DFT results

compound, symmetry, theory, result
B2 TiFe, -, r2SCAN, real part of the dielectric constant at a wavelength of 633 nm 25; ε2 at 633 nm 38
NbVO₅, #129, r2SCAN, splitting of the top two valence bands 0.00 eV
MnAuPaO₆, #102, r2SCAN+U, me* 1.70 mₑ
KAgPu₂Cl₈, #10, r2SCAN+U, average K Bader charge 0.87 e; average Ag Bader charge 0.66 e; average Pu Bader charge 2.07 e; average Cl Bader charge -0.71 e